Computed values

TlPd2Se3 in P-3m1, No. 164, Ge dopant on a Tl site, 1 in 6 by DFT-HSE06 -> calculated ε(lowest unoccupied) − ε(highest occupied) 0.000 eV
MgB4 in Pnma, As substituting for B (6-fold site), 1 in 32 by DFT-r2SCAN -> calculated ε(lowest unoccupied) − ε(highest occupied) 0.000 eV
lithium oxide (Li2O) in Pnma, No. 62, Re dopant on a Li site (3-fold site), 3.12% Re by MN15 -> calculated ε(lowest unoccupied) − ε(highest occupied) 4.905 eV
HgCd2Te3 in Pmn21, No. 31 by DFT (LDA) -> calculated ε(lowest unoccupied) − ε(highest occupied) 0.020 eV
InGaAs2 in I-42m, Ge substituting for In (site 1 of 2), 1 in 8 by MS0 -> calculated ε(lowest unoccupied) − ε(highest occupied) 0.000 eV
SnCdRb2 in Cmcm, No. 63, neutral vacant Cd site, 32-atom cell by r²SCAN+D3(BJ) -> calculated ε(lowest unoccupied) − ε(highest occupied) 0.000 eV
B5N4P in I-4m2, No. 119, C dopant on a N site (site 2 of 2), 25% C by DFT-r2SCAN -> calculated ε(lowest unoccupied) − ε(highest occupied) 0.000 eV
Bi2SbSe3 in P-3m1, No. 164, As dopant on a Bi site (site 2 of 2), 1 in 12 by DFT (LDA) -> calculated ε(lowest unoccupied) − ε(highest occupied) 0.000 eV